Calculated properties

| Crystal | Symmetry | Case | Theory | Remark | Result |
|---|---|---|---|---|---|
| NiCuS4 | C2/c | sheet, 2 layers | r²SCAN | doubtful: the average over energy may be far from the value at the Fermi level itself, and can even change the other way | density of states within about 0.2 eV of the Fermi energy 0.584 states/eV per atom |
| intermetallic ScGaAl(010) surface | Pnma | slab thickness = 8.1 Å | DFT-LDA | - | density of states within about 0.2 eV of the Fermi energy 0.686 states/eV per atom |
| V4CuTe8 | F-43m | (001) surface, 10.7 Å film | GGA-PBEsol | - | density of states within about 0.2 eV of the Fermi energy 0.605 states/eV per atom; spin polarization near EF 37.69 %; largest local spin magnetic moment μ_spin 1.581 μ_B |
| intermetallic Sr2Cu(010) surface | Pnma | slab thickness = 8.6 Å | SOGGA | - | density of states within about 0.2 eV of the Fermi energy 0.886 states/eV per atom |
| intermetallic Fe2CoPt3 | - | film with its surfaces parallel to the (010) planes, approximately 11 Å in thickness, {110}-oriented with respect to the parent tetragonal axes | HSE | - | density of states within about 0.2 eV of the Fermi energy 0.380 states/eV per atom; spin polarization near EF -39.25 %; largest local spin magnetic moment μ_spin 3.596 μ_B |
| FeCu2Al4 | I4/mmm | (101) surface, 7.6 Å film | HSE | - | density of states within about 0.2 eV of the Fermi energy 0.462 states/eV per atom |
| intermetallic ScAuZnAl(110) surface | F-43m | slab thickness = 4.5 Å | r²SCAN | - | density of states within about 0.2 eV of the Fermi energy 0.792 states/eV per atom |
| zirconium palladium antimonide ZrPd2Sb | P63/mmc | - | r²SCAN | - | density of states within about 0.2 eV of the Fermi energy 0.573 states/eV per atom |
| chromium zirconium tantalum carbide CrZrTaC3 | Imm2 | (010) slab, slab thickness = 8.9 Å | r²SCAN+rVV10 | - | density of states within about 0.2 eV of the Fermi energy 0.321 states/eV per atom; spin polarization near EF 45.00 %; largest local spin magnetic moment μ_spin 2.395 μ_B |
| intermetallic Sc3Cu2Al | P4/mmm | - | vdW-DF3-opt2 | - | density of states within about 0.2 eV of the Fermi energy 0.683 states/eV per atom |
| RuNi | P3m1 | - | r²SCAN | - | density of states within about 0.2 eV of the Fermi energy 1.191 states/eV per atom |
| AuAg3 | Cmcm | - | BLYP | - | density of states within about 0.2 eV of the Fermi energy 0.283 states/eV per atom |
| vanadium iron germanide V4FeGe3 | I4/mcm | (100) slab, slab thickness = 9.4 Å | BEEF-vdW | doubtful | density of states within about 0.2 eV of the Fermi energy 1.009 states/eV per atom; spin polarization near EF 1.36 %; largest local spin magnetic moment μ_spin 2.124 μ_B |
| niobium vanadium tungsten carbide Nb2VWC3 | R3m | (11-20) slab, slab thickness = 6.1 Å | GGA-PBEsol | - | density of states within about 0.2 eV of the Fermi energy 0.598 states/eV per atom |
| ScZrBi | - | (001) film, about 8 Å thick (on the ordered crystal's own axes) | GGA-PBEsol | - | density of states within about 0.2 eV of the Fermi energy 0.859 states/eV per atom |
| IrGeSe | - | film with its surfaces parallel to the (001) planes, around 14 Å in thickness, indices relative to the ordered structure's axes, outermost Se exchanged for S | r²SCAN | - | density of states within about 0.2 eV of the Fermi energy 0.232 states/eV per atom |